Computed values

BeSiS3 (space group Pmna), (010) surface by DFT (r2SCAN) => surface energy σ 0.35 J/m2
VNb3B8 (space group No. 191), (10-14)-oriented surface by DFT (r2SCAN) => surface energy σ 1.91 J/m2